oxygen vacancy near the a-SiO2/a-InGaZnO4 interface (model 2), 2.1 Å deep in the a-InGaZnO4 layer measured from interface 2, bonded to 1 Ga, 2 In and 1 Zn; TASK (remark: one site in one model; a metastable level in HSE06; the glass itself may hold the carrier; a charge may be bound only by the small cell; the same calculation in HSE06 missed its lab check); ε(+1/0) − E_VBM, a-InGaZnO4 1.66 eV
oxygen vacancy near the a-Al2O3/a-InGaZnO4 interface, z = 1.5 Å into a-InGaZnO4 (z = 0 at interface 1), bonding neighbors: 1 Ga, 2 In; HISS (remark: one site in one model; a metastable level in HSE06; the glass itself may hold the carrier; the carrier is trapped on other atoms nearby; the same calculation in HSE06 missed its lab check); ε(+1/0) − E_VBM, a-InGaZnO4 3.18 eV